Simulation summary

At the r2SCAN level, polar orthorhombic HfO<sub>2</sub> containing Si on 6.25% of the cation sites in a planar arrangement, adjacent cation planes normal to the b axis being filled in turn (mechanically free Hf<sub>30</sub>Si<sub>2</sub>O<sub>64</sub> cell, single-domain switching by way of Pbcm, oxygen traversing the cation layers) (remark: not checked against measurements) shows an energy barrier to polarisation reversal, ΔE<sub>b</sub> of 255.9 meV per formula unit, an end-point energy difference of the switching path (final minus initial) at fixed dopant arrangement of 37.6 meV per formula unit and a P<sub>s</sub> = ΔP/2 along the c axis of 83.9 μC/cm².